Simulation summary

- (-2 2 7)//(-5 5 3) asymmetric tilt boundary between CsCl-type NiAl grains misoriented by 45.0° about [110]: r²SCAN r_max of the interstitial voids (to the nearest nucleus) 2.05 Å
- Σ3(55-7)/(-1-13)[1-10] asymmetric tilt GB in diamond cubic C: r²SCAN (remark: a lower structure may exist; may depend on the cell's size) r_max of interstitial sites (site centre to nearest nucleus) 1.91 Å
- symmetric tilt grain boundary on the (104) plane about the [010] axis in WSi2 (C11b structure): r²SCAN r_max of interstitial sites (site centre to nearest nucleus) 2.09 Å
- Σ53 (6-41)[11-2] symmetric tilt grain boundary in fcc Ir: r²SCAN r_max of interstitial sites (site centre to nearest nucleus) 2.17 Å
- Σ41 (338)[1-10] symmetric tilt grain boundary in bcc Nb: r²SCAN (remark: may depend on the cell's size) r_max of interstitial sites (site centre to nearest nucleus) 2.15 Å
- Zr (hcp) bicrystal with a (30-34) symmetric tilt boundary, rotation axis [1-210]: r²SCAN (remark: r2SCAN puts another bulk phase lower; may depend on the cell's size) r_max of interstitial sites (site centre to nearest nucleus) 2.29 Å
- Σ29(730)[001] symmetric tilt GB in fcc Rh: r²SCAN r_max of interstitial sites (site centre to nearest nucleus) 2.14 Å
- (22-43) twin boundary in MoP with the WC structure: r²SCAN r_max of interstitial sites (site centre to nearest nucleus) 2.27 Å
- asymmetric 27.8° grain boundary (2 -8 7)/(-10 4 1) (Σ13) in fcc Cu: r²SCAN r_max of the interstitial voids (to the nearest nucleus) 1.96 Å
- Σ29(423)[11-2] symmetric tilt GB in fcc Au: r²SCAN r_max of interstitial sites (site centre to nearest nucleus) 2.33 Å
- asymmetric 52.2° grain boundary (5 -11 3)/(-5 -9 7) (Σ31) in bcc Mo: r²SCAN r_max of the interstitial voids (to the nearest nucleus) 2.22 Å
- Ru (hcp) bicrystal with a (10-14) symmetric tilt boundary, rotation axis [1-210]: r²SCAN r_max of interstitial sites (site centre to nearest nucleus) 2.12 Å